Simulation summary

With r2SCAN, we obtain for silver bismuth tungstate (I-4) (remark: signs depend on the cell's orientation) an electronic EO coefficient r51^el of 0.71 pm/V, an electronic EO coefficient r41^el of -0.35 pm/V, an electronic EO coefficient r13^el of 0.66 pm/V and an electronic EO coefficient r63^el of -0.33 pm/V.
With r2SCAN+rVV10, we obtain for TlSe-type InGaTe2 (I4/mcm) (remark: has imaginary modes) a most negative phonon frequency of -43 cm-1.
With r2SCAN, we obtain for Y3Mg2TiS8 (R-3m) a specific heat at constant volume at 298 K of 0.511 J/(g K).
With r2SCAN+rVV10, we obtain for ordered Sn0.75Ge0.25Se (Pm) (remark: without LO-TO splitting) a maximum zone-center phonon frequency (no LO-TO splitting) of 210 cm-1.
Calculations on holes in BaTiSe3 (P63/mmc) with HSE06 + spin-orbit coupling yield a maximum S²σ/τ at room temperature for abs(S) ≥ 100 μV/K of 8.2 ×10¹⁰ W/(m K² s).
With r2SCAN, we obtain for wurtzite lanthanum nitride (P63mc) (remark: without LO-TO splitting) a maximum zone-center phonon frequency (no LO-TO splitting) of 388 cm-1.
With r2SCAN, we obtain for SrBiO2Cl (Cmcm) (at 600 K) a phonon thermal conductivity of 1.6 W m-1 K-1, a lattice thermal conductivity without isotope scattering of 1.6 W m-1 K-1, a polycrystalline lattice thermal conductivity (100 nm grain size) of 1.4 W m-1 K-1, a thermal diffusivity due to phonons of 0.78 mm²/s, an isochoric heat capacity per unit volume of 1.99 MJ/(m³ K) and an anharmonic linewidth/frequency (heat-capacity-weighted, %) of 7.6.
Calculations on LiN3·H2O (P63/mcm) with r2SCAN yield an E_hull of 230 meV atom⁻¹, an energy of cohesion of 3.90 eV/atom and a density of 1.67 g/cc.
Calculations on YAuSe2 (Pmn21) with r2SCAN+rVV10 yield an E_f of -1.33 eV/atom.
With r2SCAN+rVV10 and r2SCAN, we obtain for C7H14O2Cl2 (P1) (remark: signs depend on the cell's orientation) an e21 of -0.07 C/m2, an e22 of -0.08 C/m2, an e23 of -0.04 C/m2, an e24 of 0.00 C/m2, an e25 of 0.00 C/m2 and an e26 of 0.01 C/m2.
Calculations on MoF4 (P1) with r2SCAN+U+rVV10 and HSE06 (remark: signs depend on the cell's orientation) yield an e31 of 0.03 C/m2, an e32 of 0.05 C/m2, an e33 of -0.17 C/m2, an e34 of 0.01 C/m2, an e35 of -0.02 C/m2 and an e36 of 0.00 C/m2.
With r2SCAN, we obtain for LaCuGe2 (Cmcm) a superconducting pairing gap of 0.033 meV, a λL of 65 nm, a coherence length in the superconducting state of 2800 nm, a renormalized Sommerfeld coefficient γ0(1 + λep) of 3.6 mJ/(K² mol of formula units), a density of states at the Fermi level for both spins of 0.27 per eV per atom and a Drude plasma frequency of 3.6 eV.
Calculations on B2 ruthenium aluminide (Pm-3m) with r2SCAN yield a mean αL (1000 K) of 9.1 ppm/°C and a mean αL (1300 K) of 9.3 ppm/°C.
Calculations on Na6Pb3P4S16 (R3m) with r2SCAN yield a Na c-axis RMS displacement at 298 K of 0.175 Å, a Na RMS displacement ⊥ c at 298 K of 0.215 Å, a Pb c-axis RMS displacement at 298 K of 0.133 Å, a Pb RMS displacement ⊥ c at 298 K of 0.149 Å, a P c-axis RMS displacement at 298 K of 0.114 Å and a P RMS displacement ⊥ c at 298 K of 0.113 Å.
Calculations on BaCaMgSb2 (Cmc21) with r2SCAN + spin-orbit coupling (remark: The undoped crystal's own electrons and holes change the coefficient by 10 μV/K or more up to 10¹⁸ per cm³ at 600 K and up to 10¹⁹ at 900 K, and the second set's often at heavier doping and lower temperature too. Those values hang on the gap, and on giving electrons and holes the same relaxation time. r2SCAN usually makes a gap too narrow. HSE06 gives these bands a gap of 0.64 eV) yield an undoped electrical conductivity over relaxation time along the c axis at room temperature of 8.4e-05 ×10¹⁸ per Ω m s, an undoped electrical conductivity over relaxation time along the c axis at 600 K of 0.027 ×10¹⁸ per Ω m s and an undoped electrical conductivity over relaxation time along the c axis at 900 K of 0.23 ×10¹⁸ per Ω m s.
With r2SCAN + spin-orbit coupling, we obtain for holes in AgCuCdSnSe4 (I-4) (remark: The undoped crystal's own electrons and holes change the coefficient by 10 μV/K or more up to 10¹⁹ per cm³ at 300 K, up to 10²⁰ at 600 K and up to 10²⁰ at 900 K, and the second set's often at heavier doping and lower temperature too. Those values, of which some even have their sign reversed, hang on the gap, and on giving electrons and holes the same relaxation time. r2SCAN usually makes a gap too narrow. HSE06 gives these bands a gap of 0.56 eV) a Seebeck coefficient (1e+18 cm⁻³ doping, 900 K) of -59 μV K⁻¹, a Seebeck coefficient (1e+19 cm⁻³ doping, 900 K) of -24 μV K⁻¹, a Seebeck coefficient (1e+20 cm⁻³ doping, 900 K) of 214 μV K⁻¹ and a Seebeck coefficient (1e+21 cm⁻³ doping, 900 K) of 158 μV K⁻¹.